Cs₂PtPo₂ in Immm; hybrid DFT (HSE06); calculated energy gap: 1.32 eV
Cu2PtGa in P4/mmm; DFT (r2SCAN); ρλ product along the least favorable axis: 9.69 ×10⁻¹⁶ Ω m²